Task: estimate the DD-PBE0 on HSE06 geometries result for F on O's site next to Mg on Hf's site in HfZrO4 (Pc) (polar orthorhombic phase, Hf and Zr in alternate (001) planes, charge 0, spin 1/2, on the O site with 1 Hf and 2 Zr at a mean 2.11 Å, about C1 symmetry, nucleus: Mg with 6 O at 2.09 to 2.34 Å and 1 F at 2.28 Å, part of the defect, 2.1 Å from the atom with the most spin) (remark: this charge is never the stable one; the isotropic part lacks core polarization).
Answer: isotropic ²⁵Mg hyperfine coupling a 2.86 MHz and axial ²⁵Mg hyperfine coupling b (A∥ = a + 2b) -0.24 MHz

Task: estimate the r²SCAN on HSE06 geometries result for $\mathrm{Li_{Mg}}$–$\mathrm{Li_{Mg}}$ in rocksalt magnesium monoxide (charge -1, spin 1/2, about C2v symmetry, nucleus: Mg with 6 O at 2.04 to 2.13 Å, 2.1 Å from the atom with the most spin, mean of 2 alike) (remark: HSE06, which gave the structure, may spread the hole too far; the isotropic part lacks core polarization).
Answer: isotropic ²⁵Mg hyperfine coupling a 2.99 MHz and axial ²⁵Mg hyperfine coupling b (A∥ = a + 2b) -0.43 MHz